DFT results

We ran r²SCAN on the (101) surface of Ti5Zn2Al (I4/mmm) and found that its surface energy is 2.02 J m⁻².

We ran r²SCAN on the (100) surface of YAlN2 (Pna21) and found that its surface energy is 1.51 J m⁻².

We ran r²SCAN on a (100) slab of AgPS (Pnma) and found that its surface energy is 0.27 J m⁻².

We ran r2SCAN+rVV10 on a (10-1) slab of KNa$_3$Al$_4$S$_6$ (C2/m) and found that its surface energy is 0.58 J m⁻².

We ran r2SCAN+U+rVV10 on a (-311) slab of Sc$_7$V$_9$O$_{24}$ (P1) (remark: may be polar) and found that its surface energy is 1.36 J m⁻².

We ran r2SCAN+rVV10 on a (100) slab of paraelectric SbSI (Pnma) and found that its surface energy is 0.21 J m⁻².

We ran r²SCAN on a (110) slab of Pt$_3$Si$_4$ (C2/m) and found that its surface energy is 1.10 J m⁻².

When a (110) slab of ordered In$_{0.5}$Ga$_{0.5}$N (Pmc2$_1$) is calculated with r²SCAN, the surface energy is 1.52 J m⁻².